[optB88-vdW//r2SCAN+rVV10] model native oxide of W: a-WO3, 4.1 OH nm⁻², full inhibitor layer of (dimethylamino)trimethylsilane (bound by SiMe3(NMe2) + H* → SiC3H9* + C2H7N), grafting density 2.7 molecules/nm², 1.46 nm² simulation cell (remark: r2SCAN+rVV10 missed its lab check on layers' densities and losses; one patch of a glass that a learned potential made; sensitive to the site): mean reaction energy per molecule = -1.06 eV, reaction energy of putting back the most weakly held molecule = -0.64 eV
[r2SCAN+rVV10] bare Mo(110), full inhibitor layer of butyltrihydroxysilane (bound by Si(nBu)(OH)3 → SiC4H11O3* + ½ H2), 1.54 nm² cell, 5.2 molecules per nm² (remark: this method missed its lab check on layers' densities and losses; its electronic state is in doubt): mean reaction energy per molecule = -2.66 eV
[r2SCAN+rVV10] pristine W(110), full inhibitor layer of chlorotrimethylsilane (bound by SiMe3Cl → SiC3H9* + Cl*), grafting density 2.0 molecules/nm², 1.48 nm² simulation cell (remark: this method missed its lab check on layers' densities and losses; its electronic state is in doubt): mean reaction energy per molecule = -2.44 eV, reaction energy of putting back the most weakly held molecule = -2.42 eV
[r2SCAN+rVV10] amorphous SiO2 surface with an OH density of 4.1 nm⁻², full inhibitor layer of CF3COOH (bound by CF3COOH + OH* → C2O2F3* + H2O), grafting density 3.4 molecules/nm², 1.45 nm² simulation cell (remark: this method missed its lab check on layers' densities and losses; one patch of a glass that a learned potential made; the slab has a lower form): mean reaction energy per molecule = 0.11 eV, reaction energy of putting back the most weakly held molecule = 0.25 eV
[rev-vdW-DF2//r2SCAN+rVV10] amorphous Si3N4 surface with 4.3 NH2 nm⁻² and 4.3 NH nm⁻², full inhibitor layer of butylamine (bound by BuNH2 → C4H11N*), grafting density 1.7 molecules/nm², 1.16 nm² simulation cell (remark: r2SCAN+rVV10 missed its lab check on layers' densities and losses; another form might fill its gaps; one patch of a glass that a learned potential made; sensitive to the site; the slab has a lower form): mean reaction energy per molecule = -0.79 eV, reaction energy of putting back the most weakly held molecule = -0.63 eV
[optB88-vdW//r2SCAN+rVV10] Ge(100)-2×1:H, with a single H on every dimer atom, full inhibitor layer of (dimethylamino)trimethylsilane (bound by SiMe3(NMe2) + H* → SiC3H9* + C2H7N), grafting density 3.1 molecules/nm², 1.28 nm² simulation cell (remark: r2SCAN+rVV10 missed its lab check on layers' densities and losses; the full layer is unfavourable at 200 °C and 100 Pa; this layer may not form): mean reaction energy per molecule = -0.02 eV, reaction energy of putting back the most weakly held molecule = 0.28 eV
[optB88-vdW//r2SCAN+rVV10] bare (100) face of TiN, full inhibitor layer of acetylacetone (enol) (bound by Hacac → C5H7O2* + ½ H2), grafting density 3.4 molecules/nm², 1.78 nm² simulation cell (remark: r2SCAN+rVV10 missed its lab check on layers' densities and losses; its electronic state is in doubt): mean reaction energy per molecule = -2.25 eV, reaction energy of putting back the most weakly held molecule = -2.07 eV
[optB88-vdW//r2SCAN+rVV10] amorphous MoO3 with 4.1 OH per nm² (a model of molybdenum's native oxide), full inhibitor layer of trimethoxy(propyl)silane (bound by Si(nPr)(OMe)3 → SiC5H13O2* + CH3O*), 1.46 nm² cell, 1.4 molecules per nm² (remark: r2SCAN+rVV10 missed its lab check on layers' densities and losses; not fully relaxed; one patch of a glass that a learned potential made; the reference surface relaxed to a lower form): mean reaction energy per molecule = -1.33 eV, reaction energy of putting back the most weakly held molecule = -1.53 eV
[r2SCAN+rVV10] amorphous HfO2 surface with an OH density of 6.7 nm⁻², full inhibitor layer of tris(dimethylamino)(methyl)silane (bound by SiMe(NMe2)3 + H* → SiC5H15N2* + C2H7N), grafting density 1.7 molecules/nm², 1.19 nm² simulation cell (remark: this method missed its lab check on layers' densities and losses; one patch of a glass that a learned potential made; this layer may not form): mean reaction energy per molecule = -1.46 eV, reaction energy of putting back the most weakly held molecule = -1.45 eV
[r2SCAN+rVV10] amorphous TiO2 surface with an OH density of 4.1 nm⁻², full inhibitor layer of ethanol (bound by EtOH + OH* → C2H5O* + H2O), grafting density 4.1 molecules/nm², 1.46 nm² simulation cell (remark: this method missed its lab check on layers' densities and losses; one patch of a glass that a learned potential made; sensitive to the site): mean reaction energy per molecule = -0.14 eV, reaction energy of putting back the most weakly held molecule = 0.07 eV
[rev-vdW-DF2//r2SCAN+rVV10] amorphous Al2O3 surface with an OH density of 7.2 nm⁻², full inhibitor layer of HCOOH (bound by HCOOH + OH* → CHO2* + H2O), grafting density 4.5 molecules/nm², 1.11 nm² simulation cell (remark: r2SCAN+rVV10 missed its lab check on layers' densities and losses; one patch of a glass that a learned potential made; sensitive to the site; the slab has a lower form): mean reaction energy per molecule = -0.32 eV, reaction energy of putting back the most weakly held molecule = 0.05 eV
[rev-vdW-DF2//r2SCAN+rVV10] pristine Ru(0001), full inhibitor layer of methanesulfonic acid (bound by MeSO3H → CH3SO3* + ½ H2), grafting density 5.7 molecules/nm², 1.57 nm² simulation cell (remark: r2SCAN+rVV10 missed its lab check on layers' densities and losses): mean reaction energy per molecule = -1.69 eV, reaction energy of putting back the most weakly held molecule = -0.95 eV
[r2SCAN+rVV10] pristine Cu(111), full inhibitor layer of 1,3-dimethylimidazol-2-ylidene (bound by IMe → C5H7N2* + ½ H2), grafting density 3.4 molecules/nm², 1.48 nm² simulation cell (remark: this method missed its lab check on layers' densities and losses): mean reaction energy per molecule = -1.02 eV, reaction energy of putting back the most weakly held molecule = -0.71 eV
[optB88-vdW//r2SCAN+rVV10] non-crystalline RuO2 skin on Ru(0001) carrying 3.8 OH groups per nm² (native oxide of ruthenium, modelled), full inhibitor layer of acetylacetone (enol) (bound by Hacac + OH* → C5H7O2* + H2O), grafting density 2.5 molecules/nm², 1.57 nm² simulation cell (remark: r2SCAN+rVV10 missed its lab check on layers' densities and losses; its electronic state is in doubt; one patch of a glass that a learned potential made; sensitive to the site): mean reaction energy per molecule = -0.56 eV, reaction energy of putting back the most weakly held molecule = -0.09 eV
[optB88-vdW//r2SCAN+rVV10] Si(100)-2×1:Cl, with a single Cl on every dimer atom, full inhibitor layer of butanethiol (bound by BuSH + Cl* → C4H9S* + HCl), grafting density 6.8 molecules/nm², 1.18 nm² simulation cell (remark: r2SCAN+rVV10 missed its lab check on layers' densities and losses; the full layer is unfavourable at 200 °C and 100 Pa; this layer may not form): mean reaction energy per molecule = 0.04 eV, reaction energy of putting back the most weakly held molecule = -0.04 eV
[r2SCAN+rVV10] bare WC(0001), ending in W, full inhibitor layer of aniline (bound by aniline → C6H6N* + ½ H2), grafting density 3.4 molecules/nm², 0.88 nm² simulation cell (remark: this method missed its lab check on layers' densities and losses; another form of the layer is likelier): mean reaction energy per molecule = -1.55 eV, reaction energy of putting back the most weakly held molecule = -1.07 eV